DFT results

compound; space group; system; functional; oxygen vacancy donor level below the conduction band minimum [eV]; distance of the deepest charge transition level from the closer band edge [eV]
Ca2Ge7O16; #117; V_O; r2SCAN, against HSE06's band edges; 2.27; 2.27
barium tetragermanate-type BaSi4O9; #150; V_O; r2SCAN, against HSE06's band edges; 2.96; 2.96